At the HSE06 ΔSCF on r²SCAN+rVV10 geometries level, an O atom (in C9H17N2O3Zr; bonded to C and O, and to Zr of the surface) of the adsorbed product of the step O-Zr(C5H5)(NMe2)2* + O3 → O-Zr(C5H5)(NMe2)(NMeCH2-OOOH)* (earlier: ZrCp(NMe2)3 binds at O-H and loses NMe2 as HNMe2) on hydroxylated monoclinic ZrO2(-111), with 4.5 bridging OH per nm² (coverage 0.75 per nm²) (remark: not checked against measurements; the product may have lower forms; less sure, as electrons probably drifted into a level that the hole pulls down) shows an O 1s core-level shift (CLS) from O bonded to O in the free O₃ molecule of -3.55 eV. At the ωB97M-V//ωB97X-D3(BJ) level, the gas-phase protolysis Mo(OH)3Cl2 + H2O → Mo(OH)4Cl + HCl (remark: this method missed its lab check on transition metals' reaction enthalpies) shows an enthalpy change of the reaction at 298 K of 8.6 kJ mol⁻¹, a reaction Gibbs free energy (T = 100 °C, p = 1 bar) of 11.5 kJ mol⁻¹, a reaction Gibbs free energy (T = 200 °C, p = 1 bar) of 12.0 kJ mol⁻¹, a reaction Gibbs free energy (T = 300 °C, p = 1 bar) of 12.3 kJ mol⁻¹ and a reaction Gibbs free energy (T = 400 °C, p = 1 bar) of 12.5 kJ mol⁻¹. At the r2SCAN level, B diffusion along the coincidence interface of Mo(110) with Ti-terminated TiN(111) (14:13 coincidence cell, rotation angle 0.8°, TiN strained by 0.2% and -2.7%) (remark: this method missed its lab check; an idealized interface) shows an energy penalty for substitutional occupancy by B relative to its most stable state there of 1.48 eV and a ΔE(B_i) relative to the most stable B state there of 0.00 eV. According to r2SCAN, the Ti-H pair (Ti on Ru's site and interstitial H) in Ru (P63/mmc) (96-site supercell, 1.98 Å apart, sharing 4 host neighbours, H beside 5 Ru) has an excess relaxation volume of the pair over the two separated defects combined of -0.2 Å^3, a largest displacement among the host lattice atoms of 0.05 Å, a net Bader charge of titanium of 1.43 e, a shortest Ti-Ru interatomic distance of 2.61 Å, an off-center displacement of Ti of 0.07 Å and a net Bader charge of hydrogen of -0.27 e. According to optB86b-vdW, bilayer CdI₂ with parallel AbC AbC stacking (bottom-up stacking notation, uppercase anions) (remark: not checked against measurements) has a valence band edge E_v relative to the vacuum above the top surface of -6.357 eV and an E_CBM w.r.t. the vacuum above the top surface of -4.086 eV. According to DD-r²SCAN + one-dimensional multiphonon theory with HSE06 coupling, Se replacing O in β-Ga₂O₃ (O site, CN = 3 (Ga), d_avg = 1.91 Å, M = 0 μB (q = +2), 1 μB (q = +1)) (remark: a lower electronic state was found; one charge is never the lowest (negative U); one vibration describes it poorly; from an extrapolated curve; other routes probably dominate; such values missed their lab check badly, and real capture can be far faster) has a direct nonradiative multiphonon electron capture cross section at T = 300 K, initial charge state +2 of 1.4e-15 cm². At the rev-vdW-DF2//r²SCAN+rVV10 level, the reaction O-Sb(OEt)2* + Sb(SiMe3)3 → O-Sb(OEt)(Sb(SiMe3)2)* + SiMe3(OEt) (ligand swap with a co-reactant; following O-H* + Sb(OEt)3 → O-Sb(OEt)2* + EtOH; the grafted Sb is bonded to one O of the surface) on alpha-cristobalite SiO₂ (101) surface, single silanol coverage 4.9 /nm² (1.63 nm² supercell) (remark: not checked against measurements; includes a rearrangement after desorption) shows an overall energy barrier including desorption (largest rise from any state to a later one) of 1.20 eV. At the LAK on r²SCAN geometries level, an O atom (bonded to 3 In; 2.89 Å from the defect) at an O vacancy holding two H (charge 0; as two H on metals; the missing O was bonded to 3 In; nearest metals In at 1.8 Å, In at 2.2 Å, In at 2.3 Å, In at 3.1 Å and In at 3.3 Å) in amorphous In-Zn-O with In:Zn = 5:1 (remark: such values missed their lab check; a learned potential made the glass; includes a lasting rearrangement of the glass) shows a ¹⁷O NMR quadrupolar coupling parameter C_Q of 5.30 MHz. According to HSE06, missing O atom with S added, near the boundary of amorphous La₂O₃ on amorphous SiO₂ (at a depth of 1.8 Å in amorphous La₂O₃ from interface 1) (remark: one site in one model; a metastable level; the defect moves or rebonds away from this site; includes a wider rearrangement of the stack; an unsure charge correction; its depth differs with its charge; this method missed its lab check) has a (+5/+4) charge transition level above the a-La₂O₃ VBM of 1.62 eV, a (+4/+3) charge transition level above the a-La₂O₃ VBM of 3.31 eV and a (+2/+1) charge transition level above the a-La₂O₃ VBM of 3.47 eV. At the r²SCAN+rVV10 level, the etch step (*N)(*O)2Si(NH2) + HF(g) + NH3(g) → (*O)2SiF(NH2) + *NH + NH3(g) (HF breaking the Si-N back bond, with NH3 as the proton's relay) on Si₂N₂O (amorphous, surface groups per nm²: 1.7 NH₂, 3.4 OH, 3.4 NH) (Si site with initial bond lengths Si-O 1.63, 1.64 Å and Si-N 1.71, 1.72 Å, breaking the 1.72 Å bond, 1.18 nm² cell) (remark: one patch of a glass that a learned potential made; one site of one small amorphous model; the surface is metastable, as it has a lower form) shows a zero-point vibrational energy (ZPVE) contribution to the transition state energy relative to isolated reactants of 0.13 eV. According to RPBE//r²SCAN+rVV10, the reaction Al(CH3)2* → AlCH3* + CH3* (decomposition of an adsorbed fragment; the group's CH3 moves to a surface Al atom that is three or more bonds from its site, and its Al atom bonds to a surface N atom that is two bonds from its site) at two bonded surface atoms (Al-H and N-Al(CH3)2) on (10-10) surface of AlN, otherwise clean (cell area 1.23 nm²) (remark: r2SCAN+rVV10 missed its lab check on barriers) has an activation energy of 0.21 eV and a backward energy barrier of 0.51 eV. According to ωB97M-V/SMD//B3LYP-D4 with no outer waters, the aqueous conversion of [Mn(HNO3)(OH)(H2O)4]²⁺ (octahedral, quintet, ligand bound by 1 O, protonated at O) to [Mn(NO3)(H2O)4]²⁺ (octahedral, quintet, ligand bound by 2 O) (balanced by liquid water; ligand, in any protonation state: nitrate) (remark: not checked against measurements) has a standard Gibbs energy change (ΔG°, 25 °C) of 9.8 kJ mol⁻¹. According to TASK, the hydrogen interstitial (H_i) in the vicinity of the interface between HfO₂/SiO₂ and Si₀.₇₅Ge₀.₂₅(001) coherently strained to silicon (1.4 Å into the amorphous SiO2 from interface 4, the lower (001) face of Si0.75Ge0.25 against SiO2, bonded to 1 Si at charge +1, bonded to 1 Si at charge -1) (remark: one site in one model; one charge is only metastable; its rebonding leaves an atom further out short of a bond; the same calculation in HSE06 missed its lab check) has an energy of the +1/0 transition level relative to the valence-band edge of Si₀.₇₅Ge₀.₂₅ of -0.04 eV. At the LAK on r²SCAN geometries level, an O atom (bonded to 1 In, 1 Ga and 1 Zn; 3.64 Å from the defect) at interstitial H (charge +1; as a hydroxyl; nearest metals Ga at 2.4 Å, Ga at 2.4 Å, Zn at 2.4 Å, Ga at 2.8 Å and Zn at 3.1 Å) in In-Ga-Zn oxide (amorphous, 1:4:1 metal atomic ratio) (remark: such values missed their lab check; a learned potential made the glass; the sign means little, as η is near 1) shows a ¹⁷O NMR quadrupolar coupling parameter C_Q of 5.13 MHz. According to r²SCAN on r²SCAN+rVV10 geometries, an Al atom (in C4H10AlO; bonded to O and C, and to 3 Cu of the surface) of the adsorbed product of the step AlMe2(OiPr) → AlMe(OiPr)* + Me* on bare Cu(111) (coverage 1.14 per nm²) (remark: the product may have lower forms) has a ground-state Bader charge of Al of 2.04 e, a final-state Bader charge of Al, including the core-hole charge of 1.38 e and an adsorbate Bader electron gain in the core-hole state (overstates charge transfer) of 1.48. According to r2SCAN, vacancy-mediated Bi diffusion in niobium carbide (NbC) (Fm-3m) (C-site substitutional–vacancy pair, vacancy also on the C site) (remark: this method missed its lab check) has a diffusion activation energy at constant vacancy concentration of 3.37 eV. At the optB86b-vdW on r²SCAN geometries level, Fe replacing Si in nickel silicide (Ni₂Si) (Pnma) (remark: not checked against measurements) shows a Fe impurity formation energy, referenced to bulk Fe and bulk Si of 1.69 eV. At the LAK on r²SCAN geometries level, an O atom (bonded to 1 Ga and 2 Zn; to 1 In, 1 Ga and 2 Zn without the defect; 2.96 Å from the defect) at interstitial H (charge -1; as a hydroxyl; nearest metals Ga at 2.4 Å, Zn at 2.6 Å, In at 3.0 Å, Ga at 3.1 Å and Ga at 3.5 Å) in In-Ga-Zn oxide (amorphous, 1:2:1 metal atomic ratio) (remark: such values missed their lab check; a learned potential made the glass; it may ionize in a larger cell; metals trap two of the electrons, and in HSE06 such forms are almost never as stable as charge +1; the sign means little, as η is near 1) shows a ¹⁷O NMR quadrupolar coupling parameter C_Q of 4.18 MHz. At the LAK on r²SCAN geometries level, an O atom (bonded to 1 In, 1 Ga and 1 Zn; 3.94 Å from the defect) at an O vacancy holding one H (charge -1; as H on metal; the missing O was bonded to 1 In, 1 Ga and 1 Zn; nearest metals Zn at 1.9 Å, Ga at 1.9 Å, In at 2.2 Å, Ga at 3.2 Å and In at 3.7 Å) in In-Ga-Zn oxide (amorphous, 3:2:1 metal atomic ratio) (remark: such values missed their lab check; a learned potential made the glass; metals trap two of the electrons, and in HSE06 such forms are almost never as stable as charge +1) shows a ¹⁷O NMR quadrupolar coupling parameter C_Q of 4.44 MHz. At the PBEsol on r²SCAN+rVV10 geometries level, a free-standing (111) slab of polar orthorhombic (Pca21) ZrO₂ with 6 cation layers (polar axis ∥ c, per 1×2 cell of 92 Å²: 2 OH⁻ on the positive face, 2 H⁺ on the negative face, 2 Al-for-Zr substitutions, 1 O vacancy, with Al in the surface cation layer at the negative end of the polarization) (remark: not checked against measurements; includes a lasting rearrangement of the host; sensitive to the arrangement of H) shows a vacuum-level offset of the doped film minus that of the undoped film (positively polarized surface relative to negatively polarized surface) of -0.13 eV. At the RPBE//r²SCAN+rVV10 level, the removal of one surface atom as GeF2(g) on Ge(100)-(2×1):Cl (one Cl on each dimer atom) with 4.7 Cl per nm² replaced by F (1.28 nm² supercell) (remark: not checked against measurements; an upper bound) shows an E_removal (easiest site found, any ligands from the surface) of 1.26 eV. At the B2GP-PLYP-D3(BJ)//ωB97X-D3(BJ) level, the gas-phase dissociative ionization e⁻ + MgCp2(NH3) → MgCp(NH3) + Cp⁺ + 2 e⁻ (remark: not checked against measurements) shows a 0 K thermochemical threshold energy of 11.62 eV. According to harmonic transition-state theory on r²SCAN+rVV10//rev-vdW-DF2, the surface reaction MoO₂I₂(ads) + Al(ads) → MoO₂I(ads) + AlI(ads) on Mo(111) (remark: the same calculation in rev-vdW-DF2 missed its lab check on barriers; a bond is so stretched that an adsorbate may be little more than its pieces; the barrier may be far too high, as the path may not begin at the reactant's lowest pose) has a log10 of the forward rate coefficient in s⁻¹ per surface site at 200 °C, for unit coverages of the reactants of 0.4, a log10 of the forward rate coefficient in s⁻¹ per surface site at 300 °C, for unit coverages of the reactants of 2.5 and a log10 of the forward rate coefficient in s⁻¹ per surface site at 400 °C, for unit coverages of the reactants of 4.1. According to r²SCAN + T-matrix and Boltzmann transport, Bi replacing In in bixbyite In₂O₃ (Ia-3) (In site with C2 symmetry, charge state +2, free-carrier scattering neglected, defect concentration 1 × 10²⁰ cm⁻³) (remark: this method missed its lab check on dopants that give free carriers; the defect's scattering is probably a little low) has a lattice thermal conductivity suppression (1 − κ_L/κ_L,0) at 300 K of 8.7 % and a defect contribution to the thermal resistivity at 300 K of 7.1 m K/kW. According to RPBE//rev-vdW-DF2, the reaction dmap* → CH3N(CH3)CH2C(CH3)O* + H* on Al/Ni-terminated NiAl(110) precovered with 2.4 dmap per nm² (1.64 nm² cell, dmap: 1-dimethylamino-2-propoxide) (remark: not checked against measurements; the layer rearranges into a higher form than its reference, and a lower one may exist; the layer rearranges into a lower form than its reference; the layer has a lower arrangement that the search missed) has a reaction energy for separately adsorbed reactants and products of -0.11 eV. At the r²SCAN on HSE06 geometries level, Si replacing B in h-BN (at the measured lattice, charge 0, spin 1/2, about C3v symmetry, nucleus: B with 3 N at 1.45 Å, 3.28 Å from the atom with the most spin, mean of 3 alike) (remark: in a test radical the isotropic part was over 25% off the all-electron value) shows a ¹¹B Fermi contact term A_iso of -1.27 MHz and a ¹¹B anisotropic hyperfine constant b (A∥ = a + 2b) of 0.98 MHz. At the ωB97M-V/SMD//B3LYP-D4 with no outer waters level, the aqueous conversion of [Sb(C6H4O7)(H2O)2]⁻ (roughly square pyramidal, singlet, ligand bound by 1 alcohol O and 2 carboxyl O) to [Sb(C6H5O7)(OH)(H2O)]⁻ (square pyramidal, singlet, ligand bound by 1 alcohol O and 2 carboxyl O, protonated at carboxyl O) (balanced by liquid water; ligand, in any protonation state: citrate) (remark: not checked against measurements) shows a standard Gibbs energy change (ΔG°, 25 °C) of -2.8 kJ mol⁻¹. According to PBEsol, the band of the antisymmetric La-O stretch of O bonded to three La and Si (mixed with the skeletal bend at Si bonded to three C and O; skeletal bend at La bonded to six O; one mode per cell) at the reacting site after the step O-H* + SiMe3(NMe2) → O-SiMe3* + HNMe2 on hydroxylated hexagonal La2O3(0001), with 10.0 OH per nm² (1.2 nm² cell) (remark: not checked against measurements; one of several forms of this termination; the product may have lower forms; less sure, as it couples to atoms that were held; rough, from few k-points) has an infrared band strength per cell, summed over the two in-plane axes of 110 km/mol. According to LAK on r²SCAN geometries, GaSb (F-43m) with Si on 6.25% of the Sb sites (1.1×10²¹ cm⁻³) (periodic array of neutral dopants, at the undoped r2SCAN+rVV10 lattice, no spin-orbit coupling) (remark: the same calculation in HSE06 missed its lab check) has an optical band gap widening of 0.696 eV, a hole optical mass of 0.359 m_e and an unscreened plasma frequency of 2.05 eV. At the transition-state theory on HSE06-D3(BJ)//r²SCAN+rVV10 level, the reaction N-H* + SiH3(NEt2) → N-SiH3* + HNEt2 (first ligand exchange) on β-Si₃N₄(0001) surface with 6.0 NH₂/nm² and 6.0 NH/nm² (cell area 1.50 nm²) (remark: r2SCAN+rVV10 missed its lab check on barriers) shows a decadic logarithm of the unimolecular rate constant (s⁻¹) for reaction of the adsorbed complex at 100 °C of -3.5, a decadic logarithm of the unimolecular rate constant (s⁻¹) for reaction of the adsorbed complex at 200 °C of -0.3, a decadic logarithm of the unimolecular rate constant (s⁻¹) for reaction of the adsorbed complex at 300 °C of 1.8 and a decadic logarithm of the unimolecular rate constant (s⁻¹) for reaction of the adsorbed complex at 400 °C of 3.3. According to CCSD(T)//ωB97X-D3(BJ), gaseous AuCl(PMe3) (name: chloro(trimethylphosphine)gold) (remark: not checked against measurements; the ion is at best metastable; a dipole-bound anion wouldn't show in this basis) has an electron affinity (adiabatic, anion in loosely held pieces) of -0.57 eV. According to binary-encounter-Bethe (BEB) theory on Hartree-Fock orbitals with an ωB97M-V threshold, gaseous COBr (name: bromooxocarbon) (remark: this method missed its lab check) has a maximum total electron ionization cross section σ_max of 6.48 Å².